α-cristobalite SiO2(101) surface with 4.9 single silanol groups/nm², reaction Zr-O-H* + SiH3(NiPr2) → Zr-O-SiH3* + HNiPr2 (next cycle's ligand exchange; following O-H* + ZrCl4 → O-ZrCl3* + HCl and then O-ZrCl3* + H2O → O-ZrCl2(OH)* + HCl and then O-ZrCl2(OH)* + H2O → O-ZrCl(OH)2* + HCl and then O-ZrCl(OH)2* + H2O → O-Zr(OH)3* + HCl; the grafted Zr is bonded to one O and one OH of the surface), calculated in a cell of 1.63 square nanometers by HSE06-D3(BJ)//r2SCAN+rVV10 (remark: r2SCAN+rVV10 missed its lab check on barriers; a higher saddle may lie on the way) -> Ea, measured from an intermediate 0.34 eV, E(TS) − E(separated reactants) -0.89 eV
monoclinic HfO2 (space group P21/c, monoclinic), vacancy–Ba complex (Vac(O)–Ba(Hf)), charge -3, spin 1/2, on the O site with 3 Hf at a mean 2.08 Å, about C1 symmetry, nucleus: Hf with 6 O at 2.15 to 2.41 Å, with the most spin by HSE06 hybrid DFT (remark: hardly checked against measurements for such a metal; the orbital term is left out, and may be large; the isotropic part lacks core polarization) -> ¹⁷⁷Hf HFC principal value Aii (lowest in magnitude) 118 MHz, intermediate-magnitude principal value of the ¹⁷⁷Hf hyperfine tensor 140 MHz, ¹⁷⁷Hf principal hyperfine coupling constant (largest in magnitude) 153 MHz